Calculations on CaGe5Br12 (#12) with r2SCAN+rVV10 shifted to the HSE06 gap yield a refractive index along c* at a wavelength of 589 nm of 2.39, a refractive index n_b at 589 nm of 2.50 and a refractive index along the a axis at 589 nm of 2.50.

With r2SCAN shifted to the HSE06 gap, we obtain for Li2AcNpF8 (I-4) a n_o(589 nm) of 1.52 and a c-axis refractive index at 589 nm of 1.55.